DFT results

At the revPBE+D3(BJ) level, a slab cut parallel to the (010) plane of SrCl2 (≈13 Å thick, Cl → Br substitution at the outermost Cl sites) shows an ionization potential (IP) of 7.09 eV.
According to PBE, ordered Mg2Si0.5Ge0.5 (space group R-3m) (remark: doubtful: it includes the strain energy of another functional's geometry) has an E_f of -0.20 eV/atom.
According to PBE+D4, the (001) surface of β-GaAlO3 (11.2 Å thick) (remark: doubtful: it includes the strain energy of another functional's geometry) has a specific surface energy of 2.37 J/m^2.
According to PET-OMAD-S (machine-learned potential), a neutral Se monovacancy (V_{Se}) in ordered PbSe0.25Te0.75 (space group R-3m) (32-atom cell, μi = μi(pure element)) has a ΔEf of 1.99 eV.
At the PBEsol level, a slab cut parallel to the (100) plane of ordered W0.8Mo0.2 (approx. thickness: 13 Å, orientation: {211} (parent cubic basis)) shows a work function of 4.44 eV.
At the LDA level, a Mo substitutional on Nb (Mo_{Nb}) (site 2 of 2) in NbSiC2 (space group P3m1) (sublattice concentration 1/8) shows a density of states within about 0.4 eV of the Fermi energy of 0.325 states/eV per atom.
According to HSE06, the (110) surface of antifluorite Li2S (space group Fm-3m) (8.1 Å thick) has a computed min. direct gap of 4.541 eV.
At the r2SCAN level, the (110) surface of zinc blende FeN (space group F-43m) (10.5 Å thick) (remark: doubtful) shows a density of states within about 0.2 eV of the Fermi energy of 0.748 states/eV per atom.